Calculated properties

tetragonal Al3CuP2Se2 in No. 115 was studied in DFT (r2SCAN), where its volume equals 21 Å³/atom.
Within DFT (r2SCAN), tetragonal yttrium aluminum oxide Y4Al2O in No. 139 is found to have a net moment of 0.0 μB/atom.
Within r2SCAN+rVV10 with HSE06 band edges, P-3m1 ZrSe2(0001) on R-3m RbLuS2(0001) is found to have a valence offset (film less substrate) of -0.718 eV and a conduction offset (film less substrate) of -3.11 eV.
Within r2SCAN+rVV10, monoclinic As3CuGe2 in No. 9 is found to have a net moment of 0.0 μB/atom.
a β-AlGaO3/β-Al1.5Ga0.5O3 heterostructure (substrate: β-Al0.25Ga1.75O3(010)) was studied in a dielectric-dependent hybrid with spin–orbit coupling (remark: this method failed a lab check: barrier for holes), where its hole barrier from the first layer into the second equals 0.120 eV.
a Si0.53125Ge0.46875/Ge heterostructure (substrate: Ge(001)) was studied in HSE06 with spin–orbit coupling, where its electron barrier from the first layer into the second equals 0.373 eV, its hole barrier from the first layer into the second equals -0.303 eV, its computed first layer's gap equals 0.646 eV and its computed second layer's gap equals 0.716 eV.
P4/nmm HfSiS(001) on R-3 ZnTiO3(10-14) was studied in r2SCAN+rVV10, where its shortest distance across equals 2.20 Å and its interface dipole equals 0.210 eV.
hexagonal GaN(10-10) covered by tetragonal MoO2(100) was studied in r2SCAN+rVV10, where its shortest distance across equals 1.91 Å and its interface dipole equals 1.08 eV.
Within DFT (r2SCAN), a (100)-oriented monoclinic Cd2NSb3Sn2 surface in No. 5 is found to have a work function of 4.8 eV.
Al(100) on a Sr2In2O5(100) substrate was studied in r2SCAN+rVV10 with HSE06 band edges (remark: this method failed a lab check: a barrier's change between two metals on one substrate), where its electron barrier equals 0.207 eV and its hole barrier equals 2.09 eV.
rock-salt BiY in No. 225 was studied in r2SCAN+rVV10, where its net moment equals 0.0 μB/atom.
Within r2SCAN+rVV10, InP(111)B covered by PbTe(111), fit 2 is found to have a work of separation of 0.836 J/m², a shortest distance across of 2.62 Å and an interface dipole of -0.936 eV.
Within r2SCAN+rVV10, Fm-3m NiSi2(110) on C2/c V2Se9(110) (remark: this method failed a lab check: work of separation) is found to have a work of separation of 1.14 J/m².
Within r2SCAN+rVV10, WSe2(0001) covered by RuP2(001), fit 2 is found to have a work of separation of 0.640 J/m², a shortest distance across of 2.59 Å and an interface dipole of 0.478 eV.
AlGaAs2(110) covered by IrSi was studied in DFT (r2SCAN), where its interface energy equals 1.35 J/m².
Within r2SCAN+rVV10, β-MoTe2(001) covered by TiSi2(111) [Fddd] is found to have a work of separation of 0.428 J/m², a shortest distance across of 2.74 Å and a contact potential of -0.195 eV.
Within r2SCAN+rVV10, tetragonal lanthanum copper antimonide La4Cu5Sb8 in No. 99 is found to have an energy of formation of -0.8 eV/atom.
Within r2SCAN+rVV10 with HSE06 band edges, Pm-3m CsCl(110) on F-43m GaAs(110) is found to have a valence offset (film less substrate) of -1.63 eV and a conduction offset (film less substrate) of 3.65 eV.
Within hybrid DFT (HSE06), hexagonal calcium indium phosphide CaIn2P2 in No. 194 is found to have a complexity factor of the electrons in HSE06 of 2.9, an electron mass in HSE06, in the lightest direction of 0.24 mₑ, an electron mass in HSE06, in the heaviest direction of 0.32 mₑ, a least vertical distance from the electrons' band to the next, near its edge, in HSE06 of 0.08 eV, an assured complexity factor of the electrons in HSE06 of 2.9 and an assured density-of-states mass of the electrons in HSE06 of 0.59 mₑ.
Within DFT (r2SCAN), Zr3Cd/amorphous SiO2 (remark: a learned potential made the glass) is found to have an effective work function of 3.62 eV, a work function of the parted electrode of 3.64 eV and a unrelaxed work of separation of 1.39 J/m².
Within r2SCAN+rVV10 with HSE06 band edges, BAs(110) on BaSrTi2O6(100) [perovskite (110)] is found to have a valence offset (film less substrate) of 3.11 eV and a conduction offset (film less substrate) of 1.56 eV.
Within r2SCAN+rVV10 with HSE06 band edges, MgV2O6(001) on monoclinic BiVO4(110) is found to have a valence offset (film less substrate) of -0.274 eV and a conduction offset (film less substrate) of 0.568 eV.
Within r2SCAN+rVV10 with HSE06 band edges, Cu(111) on a CuCrO2(1-102) substrate (remark: this method failed a lab check: a barrier's change between two metals on one substrate) is found to have an electron barrier of 1.73 eV and a hole barrier of 1.53 eV.
Within r2SCAN+rVV10, BAs(110) covered by BeS(110) is found to have a work of separation of 2.14 J/m², a shortest distance across of 1.97 Å and an interface dipole of -0.948 eV.
SrH2(100) on Cu2ZnSnS4(001) was studied in r2SCAN+rVV10 with HSE06 band edges, where its valence offset (film less substrate) equals -1.14 eV and its conduction offset (film less substrate) equals 1.74 eV.
Within DFT (r2SCAN), an amorphous In2O3 gate dielectric on GaN (remark: a learned potential made the glass) is found to have an insulator density of 6.76 g/cm³ and an insulator's optical permittivity of 4.66.
monoclinic BHf2N4Ti3 in No. 12 was studied in DFT (r2SCAN), where its shear modulus equals 182 GPa and its Young's modulus equals 441 GPa.
Within r2SCAN+rVV10 with HSE06 band edges, La2Sn2O7(100) on SrTiO3(100) is found to have a valence offset (film less substrate) of -0.559 eV and a conduction offset (film less substrate) of 0.547 eV.
Within r2SCAN+rVV10, orthorhombic SrZrO3(001) covered by BeS(110) is found to have a work of separation of 2.04 J/m², a shortest distance across of 1.56 Å and an interface dipole of 2.34 eV.
Ta2C(0001) covered by Ta4AlC3(0001) was studied in r2SCAN+rVV10, where its work of separation equals 6.43 J/m², its shortest distance across equals 3.02 Å and its contact potential equals -0.108 eV.
Within a dielectric-dependent hybrid with spin–orbit coupling, a KNbO3/Ba0.5Pb0.5TiO3 heterostructure (substrate: K0.5Na0.5TaO3(001)) is found to have a hole barrier from the first layer into the second of -0.854 eV, a computed first layer's gap of 2.96 eV and a computed second layer's gap of 2.52 eV.
Within DFT (r2SCAN), Ag7Sn in Fm-3m is found to have a density of 10.09 g/cm³, an energy above competing phases of 12 meV/atom, a cohesive energy of 2.91 eV/atom and a states at Fermi level of 0.21 per eV per atom.